Computed values

r²SCAN predicts that interstitial oxygen near the interface between amorphous Al$_2$O$_3$ and bixbyite In$_2$O$_3$(001) (0.0 Å into the amorphous Al2O3 from interface 2, bonded to 1 Al + 1 In + 1 O at charge +2, bonded to 4 In at charge -2) (remark: one site in one model; a metastable level in HSE06; the glass itself may hold the carrier; not converged with the cell's size; the same calculation in HSE06 missed its lab check) has an ε(+2/+1) relative to the valence band maximum of bixbyite In$_2$O$_3$ of 0.58 eV.